Computed values

rhombohedral Ti₃Ru₄In (R3̄m, No. 166) was studied in r2SCAN, where its reflectance at 450 nm equals 59 %, its reflectance at 550 nm equals 59 %, its reflectance at 633 nm equals 58 % and its reflectance at 650 nm equals 57 %.
Within r2SCAN, SrPtGa6 (P4/mmm) is found to have a reflectance at 450 nm of 54 %, a reflectance at 550 nm of 54 %, a reflectance at 633 nm of 58 % and a reflectance at 650 nm of 59 %.
Within r2SCAN, tetragonal Zr₂ZnGa (P4/mmm, No. 123) is found to have a reflectance at 450 nm of 49 %, a reflectance at 550 nm of 48 %, a reflectance at 633 nm of 51 % and a reflectance at 650 nm of 52 %.
Within r2SCAN, monoclinic BaRh₂As₂ (C2/c, No. 15) is found to have a reflectance at 450 nm of 42 %, a reflectance at 550 nm of 46 %, a reflectance at 633 nm of 48 % and a reflectance at 650 nm of 48 %.
Within r2SCAN, Ta5AlGe2 (I4/mcm) is found to have a reflectance at 450 nm of 46 %, a reflectance at 550 nm of 51 %, a reflectance at 633 nm of 50 % and a reflectance at 650 nm of 51 %.
Within r2SCAN, hexagonal LaNi₆Ge₄ (P6̄m2, No. 187) is found to have a reflectance at 450 nm of 44 %, a reflectance at 550 nm of 47 %, a reflectance at 633 nm of 53 % and a reflectance at 650 nm of 54 %.
monoclinic Nb₂RhPt₆ (C2/m, No. 12) was studied in r2SCAN, where its reflectance at 450 nm equals 63 %, its reflectance at 550 nm equals 58 %, its reflectance at 633 nm equals 60 % and its reflectance at 650 nm equals 61 %.
Within r2SCAN, tetragonal Pt₂AuAl (P4/mmm, No. 123) is found to have a reflectance at 450 nm of 50 %, a reflectance at 550 nm of 62 %, a reflectance at 633 nm of 67 % and a reflectance at 650 nm of 67 %.
Within r2SCAN, hexagonal YPtP (P6₃/mmc, No. 194) is found to have a reflectance at 450 nm of 34 %, a reflectance at 550 nm of 34 %, a reflectance at 633 nm of 39 % and a reflectance at 650 nm of 41 %.
Within r2SCAN, tetragonal InNb₄O₅F (P4/mmm, No. 123) is found to have a reflectance at 450 nm of 29 %, a reflectance at 550 nm of 44 %, a reflectance at 633 nm of 43 % and a reflectance at 650 nm of 43 %.
Within r2SCAN, monoclinic Ca₂AgZn₂ (C2/c, No. 15) is found to have a reflectance at 450 nm of 69 %, a reflectance at 550 nm of 75 %, a reflectance at 633 nm of 76 % and a reflectance at 650 nm of 77 %.
tetragonal BaSr₂SbN (P4/mmm, No. 123) was studied in r2SCAN+rVV10, where its reflectance at 450 nm equals 31 %, its reflectance at 550 nm equals 30 %, its reflectance at 633 nm equals 30 % and its reflectance at 650 nm equals 30 %.
orthorhombic Fe₂Co (Cmmm, No. 65) was studied in r2SCAN, where its reflectance at 450 nm equals 52 %, its reflectance at 550 nm equals 54 %, its reflectance at 633 nm equals 56 % and its reflectance at 650 nm equals 57 %.
Within r2SCAN, hexagonal CaMoB₄ (P6/mmm, No. 191) is found to have a reflectance at 450 nm of 42 %, a reflectance at 550 nm of 47 %, a reflectance at 633 nm of 44 % and a reflectance at 650 nm of 44 %.
Within r2SCAN, Y2Pd3AuSn4 (P-4m2) is found to have a reflectance at 450 nm of 45 %, a reflectance at 550 nm of 49 %, a reflectance at 633 nm of 54 % and a reflectance at 650 nm of 56 %.
TbRh2B2C (I4/mmm) was studied in r2SCAN, where its reflectance at 450 nm equals 52 %, its reflectance at 550 nm equals 49 %, its reflectance at 633 nm equals 49 % and its reflectance at 650 nm equals 49 %.
YPd9Zn2 (P4/mmm) was studied in r2SCAN, where its reflectance at 450 nm equals 62 %, its reflectance at 550 nm equals 55 %, its reflectance at 633 nm equals 52 % and its reflectance at 650 nm equals 52 %.
TaRh6Pt2 (C2/m) was studied in r2SCAN, where its reflectance at 450 nm equals 67 %, its reflectance at 550 nm equals 69 %, its reflectance at 633 nm equals 73 % and its reflectance at 650 nm equals 73 %.
tetragonal Y₄RuIr₃ (I4/mmm, No. 139) was studied in r2SCAN, where its reflectance at 450 nm equals 33 %, its reflectance at 550 nm equals 47 %, its reflectance at 633 nm equals 61 % and its reflectance at 650 nm equals 63 %.
Within r2SCAN, orthorhombic MgRhSb (Pnma, No. 62) is found to have a reflectance at 450 nm of 41 %, a reflectance at 550 nm of 42 %, a reflectance at 633 nm of 40 % and a reflectance at 650 nm of 41 %.
cubic ScMgZrZn (F4̄3m, No. 216) was studied in r2SCAN, where its reflectance at 450 nm equals 54 %, its reflectance at 550 nm equals 48 %, its reflectance at 633 nm equals 52 % and its reflectance at 650 nm equals 53 %.
YGeSb (Cmcm) was studied in r2SCAN, where its reflectance at 450 nm equals 50 %, its reflectance at 550 nm equals 49 %, its reflectance at 633 nm equals 52 % and its reflectance at 650 nm equals 53 %.
tetragonal Sr₂Cu₃GaGe₄ (P4̄m2, No. 115) was studied in r2SCAN, where its reflectance at 450 nm equals 49 %, its reflectance at 550 nm equals 46 %, its reflectance at 633 nm equals 45 % and its reflectance at 650 nm equals 45 %.
Within r2SCAN, hexagonal MoOs₃ (P6₃/mmc, No. 194) is found to have a reflectance at 450 nm of 58 %, a reflectance at 550 nm of 52 %, a reflectance at 633 nm of 51 % and a reflectance at 650 nm of 52 %.
cubic ScPdCuIn (F4̄3m, No. 216) was studied in r2SCAN, where its reflectance at 450 nm equals 29 %, its reflectance at 550 nm equals 39 %, its reflectance at 633 nm equals 64 % and its reflectance at 650 nm equals 67 %.
Within r2SCAN, tetragonal Pd₆AuSn (P4/mmm, No. 123) is found to have a reflectance at 450 nm of 54 %, a reflectance at 550 nm of 59 %, a reflectance at 633 nm of 60 % and a reflectance at 650 nm of 61 %.
Within r2SCAN, tetragonal Y₃Mo₂N₆ (I4/mmm, No. 139) is found to have a reflectance at 450 nm of 35 %, a reflectance at 550 nm of 24 %, a reflectance at 633 nm of 19 % and a reflectance at 650 nm of 19 %.
Within r2SCAN, tetragonal LiNi₂P₂ (I4/mmm, No. 139) is found to have a reflectance at 450 nm of 35 %, a reflectance at 550 nm of 39 %, a reflectance at 633 nm of 56 % and a reflectance at 650 nm of 58 %.
Within r2SCAN+rVV10, monoclinic Pt₃Bi₄ (C2/m, No. 12) is found to have a reflectance at 450 nm of 58 %, a reflectance at 550 nm of 65 %, a reflectance at 633 nm of 68 % and a reflectance at 650 nm of 69 %.
Within r2SCAN, orthorhombic Pd₆Au₅S (Immm, No. 71) is found to have a reflectance at 450 nm of 52 %, a reflectance at 550 nm of 57 %, a reflectance at 633 nm of 61 % and a reflectance at 650 nm of 61 %.
rhombohedral Sc₂Pt₃Al (R3̄m, No. 166) was studied in r2SCAN, where its reflectance at 450 nm equals 53 %, its reflectance at 550 nm equals 48 %, its reflectance at 633 nm equals 51 % and its reflectance at 650 nm equals 53 %.
Within r2SCAN, tetragonal Mn₃Zn (P4/mmm, No. 123) is found to have a reflectance at 450 nm of 43 %, a reflectance at 550 nm of 43 %, a reflectance at 633 nm of 46 % and a reflectance at 650 nm of 47 %.